{"formula": "Ta4CN", "sg": "C2/m, monoclinic", "xc": "PBEsol", "formation energy [eV/atom]": -0.82}
{"formula": "In2PAs", "sg": "Pmn21", "case": "Ge substituting for In (next to 4 As), 1 in 16", "xc": "optB88-vdW", "remark": "doubtful: it includes the strain energy of another functional's geometry", "substitution energy [eV]": 0.78}